{"compound": "RbErTe4", "space_group": "P4/nbm", "method": "r2SCAN meta-GGA", "energy of formation [eV per atom]": -1.08}
{"compound": "TaNbW", "space_group": "Fmm2", "method": "r2SCAN meta-GGA", "energy of formation [eV per atom]": -0.03}
{"compound": "BiN", "space_group": "Fm-3m", "method": "r2SCAN meta-GGA", "energy of formation [eV per atom]": 0.81}
{"compound": "Ag2In2TeS3", "space_group": "C2", "method": "r2SCAN+rVV10", "energy of formation [eV per atom]": -0.48}
{"compound": "YZrPb", "space_group": "P4/nmm", "method": "r2SCAN meta-GGA", "energy of formation [eV per atom]": -0.57}
{"compound": "Ca2PN3", "space_group": "Cmce", "method": "HSE06 hybrid DFT", "energy of formation [eV per atom]": -1.18}
{"compound": "Rh5Ga2As", "space_group": "Pbam", "method": "r2SCAN meta-GGA", "energy of formation [eV per atom]": -0.55}
{"compound": "K2UOS3", "space_group": "Pnma", "method": "r2SCAN meta-GGA", "energy of formation [eV per atom]": -1.87}
{"compound": "Sc5TaN6", "space_group": "C2/m", "method": "DFT (PBEsol)", "energy of formation [eV per atom]": -2.01}
{"compound": "Sb2OSe2", "space_group": "P4/nmm", "method": "r2SCAN+rVV10", "energy of formation [eV per atom]": -0.58}
{"compound": "Ta26Cu", "space_group": "Im-3m", "system": "NM calculation", "method": "r2SCAN meta-GGA", "energy of formation [eV per atom]": 0.03}
{"compound": "TiRh2", "space_group": "Cmmm", "method": "r2SCAN meta-GGA", "energy of formation [eV per atom]": -0.76}
{"compound": "ThZn2", "space_group": "P6/mmm", "method": "r2SCAN+rVV10", "energy of formation [eV per atom]": -0.29}
{"compound": "Np2NiIr3", "space_group": "R-3m", "method": "r2SCAN meta-GGA", "energy of formation [eV per atom]": -0.69}
{"compound": "InS", "space_group": "P63/mmc", "method": "vdW-DF3-opt2", "energy of formation [eV per atom]": -0.55, "observed": "InS (Pnnm): formation enthalpy = -33 kcal/mol (298 K)"}
{"compound": "Tl2TeO3", "space_group": "P2_1/c", "method": "r2SCAN+rVV10", "energy of formation [eV per atom]": -1.02}
{"compound": "LuGa31O48", "space_group": "R3", "method": "B3LYP", "energy of formation [eV per atom]": -1.99}
{"compound": "Ag3BiTe3", "space_group": "R-3", "method": "r2SCAN+rVV10", "energy of formation [eV per atom]": -0.11}
{"compound": "SnW17Se36", "space_group": "P-6m2", "method": "r2SCAN+rVV10", "energy of formation [eV per atom]": -0.54}
{"compound": "LiCuZrTe3", "space_group": "Pnma", "method": "r2SCAN meta-GGA", "energy of formation [eV per atom]": -0.83}
{"compound": "Al2Te3", "space_group": "Cc", "method": "r2SCAN meta-GGA", "energy of formation [eV per atom]": -0.55, "observed": "Al2Te3 (phase not stated): formation enthalpy = -318.8 kJ/mol (298 K)"}
{"compound": "LiHg3", "space_group": "P6_3/mmc", "method": "r2SCAN meta-GGA", "energy of formation [eV per atom]": -0.20, "observed": "formation enthalpy = -113 kJ/mol"}
{"compound": "LaNi3Zn2", "space_group": "P6/mmm", "method": "r2SCAN meta-GGA", "energy of formation [eV per atom]": -0.34}
{"compound": "KNaSe", "space_group": "Pnma", "method": "r2SCAN+rVV10", "energy of formation [eV per atom]": -1.32}
{"compound": "luzonite-type InGa3N4", "method": "r2SCANh", "energy of formation [eV per atom]": -0.47}
{"compound": "3R-TaSe2", "space_group": "R3m", "method": "r2SCAN+rVV10", "energy of formation [eV per atom]": -0.94}
{"compound": "Ta3AsTe3", "space_group": "P6_3/m", "method": "DFT (PBEsol)", "energy of formation [eV per atom]": -0.43}
{"compound": "Ta8Pd40Au16N", "space_group": "P4mm", "system": "no spin", "method": "r2SCAN meta-GGA", "energy of formation [eV per atom]": -0.28}
{"compound": "Co8Si31B", "space_group": "Pmm2", "system": "NM calculation", "method": "r2SCAN meta-GGA", "energy of formation [eV per atom]": -0.08}
{"compound": "BaNi2P2", "space_group": "I4/mmm", "method": "r2SCAN meta-GGA", "energy of formation [eV per atom]": -0.89}
{"compound": "CsErMgTe3", "space_group": "Cmcm", "method": "r2SCAN meta-GGA", "energy of formation [eV per atom]": -1.46}
{"compound": "CdZn3Se4", "space_group": "P-43m", "method": "r2SCAN+rVV10", "energy of formation [eV per atom]": -0.79}